Computed values

[HSE06+D3(BJ)] CF3I (No. 64): me* = 8.26 m₀
[M06-SX] HfFe2Ge (No. 225): me* = 0.51 m₀
[rVV10] CH3Br (No. 14) (remark: doubtful): me* = 1.40 m₀
[MS2] ScInSe2O8 (No. 164): me* = 0.60 m₀